Simulation summary

Within r2SCAN+rVV10, Bi₄O₅Se (space group No. 2) is found to have a theoretical direct band gap of 1.12 eV.
CsAgC₄Cl₂ (space group No. 6) was studied in r2SCAN+rVV10, where its formation energy per atom equals -0.71 eV/atom.
Within PBEsol, Zr₆OsPd₂ (space group No. 189) is found to have a formation energy per atom of -0.36 eV/atom.
cadmium metaarsenate (CdAs₂O₆) (space group No. 162) was studied in diffusion Monte Carlo on cohesion (with LDA's fixed nodes), where its E_coh (DMC) equals 4.07 eV/atom.
Within r2SCAN, LiSr₂IO₆ (space group No. 12) is found to have a mean atomic volume of 12.4 Å³/atom.
Within r2SCAN+U, Sr₂TiReO₆ (space group No. 123) is found to have a formation energy per atom of -2.94 eV/atom.
Within PBE, Li5La2Ni2N4 (space group I4/mmm) is found to have a theoretical density of 4.10 g cm⁻³, an E_compound − E_competing phases of -33 meV atom⁻¹, an energy of cohesion of 4.28 eV/atom and a N(EF) of 0.44 per eV per atom.
Within r2SCAN, Na₃Nb₃O₆(BO₃)₂ (space group No. 7) is found to have a formation energy per atom of -2.69 eV/atom.
Within r2SCAN, BaScO2F (space group P4/mmm) is found to have a B0 of 129 GPa.
Within r2SCAN+U, CoMnFe₂O₆ (space group No. 146) is found to have a mean atomic volume of 9.9 Å³/atom.
monosilane (SiH₄) (space group No. 14) was studied in r2SCAN+D3, where its total magnetic moment per atom equals 0.00 μB/atom.
Within PBEsol+DMFT at 600 K with a fixed double counting, Ca₆Ni₂₃ (space group No. 225) (double counting: fixed, kelvin: 600) is found to have a smaller of the magnetic-ion shares of the valence and conduction band edge states in DMFT, taken as 0 when no gap exists or a wide band sets it of 0.0 %.